Computed values

Cs2SrPbCl6 in Fm-3m by GGA-PBEsol => theoretical direct band gap 4.136 eV
cubic HfPdCuIn in F-43m, +4.5% biaxial strain parallel to (110), zero out-of-plane strain by GGA-PBEsol => N(E) within ~0.2 eV of EF 0.433 states/eV per atom, Fermi-surface average of vF 4.962 10⁵ m/s, strain-induced change in total energy 61.53 meV atom⁻¹, mean in-plane stress σ∥ (positive = tensile) 11.81 GPa